Calculated properties

| compound | symmetry | functional | mean Ni–neighbor distance (9 nearest neighbors) [Å] |
|---|---|---|---|
| intermetallic Ti4Ni2Al5 | P2/m | r²SCAN | 2.504 |